Computed values

According to GGA-PBEsol, the (10-10) surface plane of hexagonal Sc₆IrSb₂ in P-62m, No. 189 (film thickness 13.2 Å) has a surface energy γ of 1.13 J/m2.